First-principles data

Calculations on MnO(OH)2 (P1) with r2SCAN+rVV10 yield a computed Eg^dir of 2.53 eV.
Calculations on potassium tetrafluorozincate (No. 139) with HSE06 hybrid DFT yield a computed Eg^dir of 7.97 eV, a mass per unit volume of 3.33 g/cm3 and a signed distance to the hull of all other phases (positive above) of -5 meV atom⁻¹.
Calculations on LaBN2 (No. 167) with a fit to the RPA's screening (on r2SCAN's bands) yield a screening wavenumber of 1.41 Å⁻¹.
With r2SCAN meta-GGA, we obtain for neptunium nitride (No. 225) a V/N of 15 Å^3/atom.